DFT results

crystal & symmetry & system & theory & remark & result \\
\hline
SiSTe & P2$_{1}$/c & - & LDA & - & volume 27 Å³/atom \\
Zr2AgGa & P4/mmm & - & LDA & - & volume 18 Å³/atom \\
BaPbF$_{2}$Br$_{2}$ & P4mm & - & PET-MAD-S 1.6 (machine-learned potential) & - & volume 24 Å³/atom \\
Sr$_{2}$Ru$_{2}$NiIrAs$_{4}$ & C222 & biaxial ε$_{∥}$ = -1.2%, (010) plane & HISS & - & volume 19 Å³/atom \\
Pt5Cd & Cmmm & - & PET-OMAD-S (machine-learned potential) & without LO-TO splitting & highest zone-center phonon 192 cm-1 \\
Al$_{2}$BP$_{2}$As & I$\bar{4}$m2 & - & r²SCAN & - & electron effective mass 0.34 m_e \\
NaHgSb & P4/nmm & - & GGA-PBEsol & - & computed band gap 0.0 eV \\
RbK₂TlCl₄ & P2/m, No. 10 & - & DD-RSH-CAM & - & computed band gap 6.9 eV \\
Cu$_{5}$Sn & C2 & - & MACE-MPA-0 (machine-learned potential) & - & formation energy 0.0 eV/atom \\
RbYS$_{2}$ & P$\bar{3}$m1 & - & HSE & - & computed smallest direct gap 3.809 eV \\
Na$_{2}$NiO$_{2}$ & P$\bar{3}$m1 & - & TASK & - & magnetic moment 0.3 μB/atom \\
Sb6WO12 & R-3 & - & r²SCAN & - & computed band gap 2.9 eV \\
ordered AlP$_{0.5}$Sb$_{0.5}$ & R3m & biaxial ε$_{∥}$ = +2.4%, (0001) plane & r²SCAN & - & strain normal to the (0001) plane -1.121 % \\
ZrNbW$_{2}$Ge$_{2}$ & P4mm & - & GGA-PBEsol & - & volume 17 Å³/atom \\
NaAlSTe & I2$_{1}$2$_{1}$2$_{1}$ & - & GGA-PBEsol & - & formation energy -0.9 eV/atom \\
Hf$_{2}$ZrS$_{6}$ & Cm & - & r²SCAN & - & lowest optical phonon at the zone centre (negative if imaginary) 59.79 cm⁻¹; mean electronic relative permittivity 8.662; long-wavelength refractive index (mean over directions) 2.943 \\